Q: What does r²SCAN+rVV10 give for the reaction O-SiMe2(NMe2)* + H2O2 → O-SiMe(NMe2)(OMe)* + H2O (oxidant's insertion; following O-H* + SiMe2(NMe2)2 → O-SiMe2(NMe2)* + HNMe2; the grafted Si is bonded to one O of the surface) on hydroxylated α-cristobalite SiO₂(101) with 4.9 single silanols per nm² (in-plane supercell area 1.63 nm²)?
A: The d(Si-O) of the new bond, product is 1.63 angstrom and the d(C-O) of the new bond, product is 1.42 angstrom.